DFT results

[B2GP-PLYP-D3(BJ)//ωB97X-D3(BJ)] the gas-phase dissociative ionization e⁻ + AsMe → As + CH3⁺ + 2 e⁻ (remark: not checked against measurements): thermochemical threshold energy at 0 K = 12.08 eV
[r2SCAN-D4//ωB97X-D3(BJ)] reaction InF2(OH)(g) + e⁻ → InF2⁺(g) + OH(g) + 2e⁻ (remark: not checked against measurements): thermochemical threshold energy at 0 K = 12.33 eV
[r2SCAN-D4//ωB97X-D3(BJ)] gas-phase dissociative ionization e⁻ + AsH2(OEt) → AsH2⁺ + OEt + 2 e⁻ (remark: not checked against measurements; a structure keeps a stray imaginary mode): thermochemical threshold energy at 0 K = 12.25 eV
[ωB97M-V//ωB97X-D3(BJ)] gas-phase dissociative ionization e⁻ + GeCl3(NMe2) → GeCl3 + NMe2⁺ + 2 e⁻ (remark: not checked against measurements; a ground state's spin is unsure; the ion is taken intact, though it has a lower isomer): thermochemical threshold energy at 0 K = 11.87 eV
[ωB97M-V//ωB97X-D3(BJ)] non-resonant production of the W⁺/Cl⁻ ion pair by electron impact on gaseous WCl (remark: not checked against measurements; includes a large, rough spin-orbit shift): thermochemical threshold energy at 0 K = 8.27 eV
[ωB97M-V//ωB97X-D3(BJ)] CHClI + Br⁺ + 2e⁻ channel in the electron ionization of gas-phase CHClBrI: thermochemical threshold energy at 0 K = 14.16 eV
[CCSD(T)//ωB97X-D3(BJ)] the gas-phase dissociative ionization e⁻ + RuCl2(CO) → RuCl(CO)⁺ + Cl + 2 e⁻ (remark: not checked against measurements): thermochemical threshold energy at 0 K = 11.96 eV
[PBE0-D3(BJ)//ωB97X-D3(BJ)] the gas-phase dissociative electron attachment e⁻ + BiMe2 → BiMe + CH3⁻ (remark: not checked against measurements): thermochemical threshold energy at 0 K = 1.85 eV